DFT results

Crystal & System & Method & Remark & Thermochemical threshold energy at 0 K [eV] \\
\hline
gas-phase dissociative electron attachment e⁻ + SiF2(OEt) → SiF(OEt) + F⁻ & - & ωB97M-V//ωB97X-D3(BJ) & not checked against measurements & 0.96 \\
gas-phase ion-pair formation e⁻ + Mg(EtCp)2 → Mg(EtCp)⁺ + EtCp⁻ + e⁻ & - & PBE0-D3(BJ)//ωB97X-D3(BJ) & not checked against measurements & 8.12 \\
the gas-phase ion-pair formation e⁻ + Ru(OAc)2 → Ru(OAc)⁺ + OAc⁻ + e⁻ & - & PBE0-D3(BJ)//ωB97X-D3(BJ) & not checked against measurements & 8.74 \\
process e⁻ + PH₂(SiH₃) → PH₂⁻ + SiH₃ (DEA, gas phase) & - & r2SCAN-D4//ωB97X-D3(BJ) & not checked against measurements & 1.69 \\
dissociative ionization of gas-phase HfHCl₂ by electron impact to give HfHCl⁺ + Cl + 2e⁻ & - & PBE0-D3(BJ)//ωB97X-D3(BJ) & not checked against measurements & 12.53 \\
electron-impact fragmentation of CF₃OH gas into the anion CF₃O⁻ and the atomic cation H⁺ & parent molecule: trifluoromethanol & B2GP-PLYP-D3(BJ)//ωB97X-D3(BJ) & not checked against measurements & 14.04 \\
dissociative ionization of gas-phase SnH₂F by electron impact to give SnHF⁺ + H + 2e⁻ & - & r2SCAN-D4//ωB97X-D3(BJ) & not checked against measurements & 10.87 \\
the gas-phase dissociative ionization e⁻ + POCl2 → PCl2 + O⁺ + 2 e⁻ & - & r2SCAN-D4//ωB97X-D3(BJ) & not checked against measurements & 18.70 \\